[r²SCAN+rVV10 shifted to the HSE06 gap] rhombohedral PaCe3Na3S8 (R-3m): refractive index extrapolated to infinite wavelength = 2.24, electronic dielectric constant = 5.00, 589 nm refractive index = 2.19, birefringence Δn at long wavelengths = 0.215, birefringence at a wavelength of 589 nm = 0.040, direct optical absorption onset E_onset at 1 μm⁻¹ = 1.71 eV
[r2SCAN] hexagonal Ca3SbN (P63/mmc): ΔE_f = -1.23 eV/atom
[r2SCAN] Ti2NbAs2 (P4/mbm): reflectance at 450 nm = 46 %, reflectance at 550 nm = 50 %, reflectance at 633 nm = 52 %, reflectance at 650 nm = 52 %
[r2SCAN] orthorhombic FeVSi (Amm2): magnetization M = 0.00 μ_B/atom
[r2SCAN] monoclinic Ga2Au4Ba3 (C2/m): density of states at the Fermi level = 0.61 per eV per atom
[r2SCAN] tetragonal Ir3Ti2Y (P4/mmm): V_zz at the Y nucleus = -12.8 ×10²¹ V/m², quadrupole asymmetry parameter for yttrium = 0.00, V_zz at the Ti nucleus = 1.70 ×10²¹ V/m², quadrupole asymmetry parameter for titanium = 0.00, size of the Ti NMR quadrupolar coupling C_Q = 10.1 MHz, highest NQR transition frequency for Ti = 2.17 MHz
[r2SCAN] Ca5Pd4Ag (P4/mmm): imaginary part of the dielectric constant due to interband transitions at 0.5 eV = 26, imaginary part of the dielectric constant due to interband transitions at 0.75 eV = 44, imaginary part of the dielectric constant due to interband transitions at 1 eV = 70, imaginary part of the dielectric constant due to interband transitions at 1.25 eV = 35, imaginary part of the dielectric constant due to interband transitions at 1.5 eV = 15, imaginary part of the dielectric constant due to interband transitions at 2 eV = 6.1
[r²SCAN+rVV10] rhombohedral InAg4Y3S8 (R-3m): V_zz at the Y nucleus = 2.79 ×10²¹ V/m², quadrupole asymmetry parameter for yttrium = 0.34, V_zz at the In nucleus = 0.70 ×10²¹ V/m², quadrupole asymmetry parameter for indium = 0.39, size of the In NMR quadrupolar coupling C_Q = 13.0 MHz, highest NQR transition frequency for In = 2.14 MHz